rev-vdW-DF2 gives an adlayer of atomic Si on Si-terminated IrSi(011) (axes b < a < c) (surface cell area 1.57 nm²) (remark: not checked against measurements; lies above a mixture of thinner and denser layers in rev-vdW-DF2) an integral formation energy per adsorbate at 5.1 nm⁻², SiH4(g)/H2(g) references of -0.56 eV.

PBEsol ΔSCF on r²SCAN+rVV10 geometries predicts that a C atom (in C9H15Pt; bonded to 3 C and Pt) of the adsorbed product of the step Pt(MeCp)Me3 → C9H15Pt* + H* (Pt(MeCp)Me3 dissociates at a C-H bond of the ring's methyl) on Ir(111), with a quarter layer of O in fcc hollows (2×2) (coverage 0.98 per nm²) (remark: not checked against measurements; the product may have lower forms) has a core-level C 1s binding-energy shift (relative to C bonded to 3 C and Pt in gaseous Pt(MeCp)Me3, after adding the adsorbate-free surface's work function) of -0.27 eV.

HSE06-D3(BJ)//r²SCAN+rVV10 predicts that the reaction [C5H7O2]* + Ru(EtCp)2 → EtCp* + [C5H7O2]Ru(EtCp) (Ru(EtCp)2 = bis(ethylcyclopentadienyl)ruthenium) at a full inhibitor layer of acetylacetone (enol) (bound by Hacac + NH2* → C5H7O2* + NH3; 3.4 per nm²) on a-Si3N4 with an areal density of 4.3 per nm² for NH2 and 4.3 per nm² for NH (1.16 nm² supercell) (remark: not checked against measurements; from a constrained structure, not a true saddle; its edge-sharing tetrahedra may be unusually reactive; one patch of a glass that a learned potential made; the slab has a lower form) has a saddle-point energy relative to the isolated reactants of 7.54 eV and an activation barrier relative to the adsorbed state of 8.30 eV.

B2GP-PLYP-D3(BJ)//ωB97X-D3(BJ) gives the gas-phase dissociative ionization e⁻ + HNiPr2 → NHiPr⁺ (rearranged) + iPr + 2 e⁻ (parent molecule: diisopropylamine) (remark: this method's mean absolute error is over its lab check's limit) a thermochemical onset at 0 K of 8.12 eV.

rev-vdW-DF2 gives the reaction Ir(C2H4)2* → Ir(C2H4)* + C2H4* on Al/Ir-terminated IrAl(110) (remark: this method puts whole depositions too far uphill) an energy of reaction with all species adsorbed separately of -0.13 eV.

CCSD(T)//ωB97X-D3(BJ) gives the gas-phase dissociative electron attachment e⁻ + ZnMe(nPr) → Zn(nPr)⁻ + CH3 (remark: not checked against measurements) a thermochemical onset at 0 K of 2.29 eV.

scalar-relativistic r²SCAN predicts that an isolated pair of neutral Fe and Rh atoms (lowest electronic state found, spin-unrestricted) has a ⟨S²⟩ value at R = 1.2 Å of 0.76, a ⟨S²⟩ value at R = 1.3 Å of 0.76, a ⟨S²⟩ value at R = 1.4 Å of 3.89, a ⟨S²⟩ value at R = 1.5 Å of 3.84, a ⟨S²⟩ value at R = 1.6 Å of 3.82 and a ⟨S²⟩ value at R = 1.8 Å of 8.81.

DFT (r2SCAN) predicts that an O atom (bonded to 2 In and 1 Zn; 3.54 Å from the defect) at interstitial H (charge -1; as a hydroxyl; nearest metals Ga at 2.4 Å, Zn at 2.4 Å, Ga at 2.6 Å, In at 2.8 Å and Zn at 2.9 Å) in amorphous oxide with a metal composition of In:Ga:Zn = 2:2:1 (remark: not checked against measurements; a learned potential made the glass; it may ionize in a larger cell; metals trap two of the electrons, and in HSE06 such forms are almost never as stable as charge +1; without the cell's charged background, about 0.2 eV higher per unit of positive charge; with the core hole its sign may differ) has an initial-state O 1s core-level binding energy shift relative to the O average in the defect-free film of -0.08 eV and an initial-state O 1s core-level binding energy shift relative to the same atom in the defect-free structure of 0.26 eV.

HSE06 (relaxed in HSE06) gives one added water molecule (whole or as two hydroxyls) in amorphous In-Ga oxide (In:Ga = 1:2) (at a site beside a void where it rests at charge 0 as two hydroxyls, with O bonded to In at 2.12 Å, In at 2.17 Å, and O bonded to Ga at 1.93 Å, In at 2.19 Å) (remark: a learned potential made the glass; not checked against measurements, and a related check on crystals missed; one site in one model) a dissociation energy ΔE_diss (intact molecule → two hydroxyls) of -0.20 eV.

DFT (PBEsol) predicts that lanthanum-doped HfO2 in the polar Pca2_1 phase, La on 18.8% of cation sites with compensating V_O on 4.69% of O sites (σ = 0, single SQS configuration, Hf26La6O61) (remark: not checked against measurements; the polar phase is strongly distorted) has an a lattice parameter of 5.261 Å, a unit-cell parameter b of 5.162 Å and a lattice constant c of 5.163 Å.

LAK on r²SCAN geometries gives an O atom (bonded to 3 In and 1 Zn; 3.08 Å from the defect) at an O vacancy holding one H (charge +1; as H on metal; the missing O was bonded to 3 In and 1 Zn; nearest metals In at 1.9 Å, In at 2.5 Å, Zn at 2.6 Å, In at 2.7 Å and In at 3.3 Å) in amorphous oxide with a metal composition of In:Ga:Zn = 2:1:1 (remark: such values missed their lab check; a learned potential made the glass; includes a lasting rearrangement of the glass) a ¹⁷O quadrupole coupling constant (C_Q) of 2.65 MHz.

DFT (r2SCAN) gives V_Si at the 90° perfect (Lomer) dislocation in silicon (Si) [Fd-3m] (Burgers vector 1/2⟨110⟩, line along ⟨110⟩, glide plane (001), core structure: 5/7 ring, one defect per 15.4 Å of line) (remark: this method missed its lab check; the crystal between the cell's cores is strongly sheared) a defect–dislocation binding energy for q = 0, positive for attraction of 2.09 eV.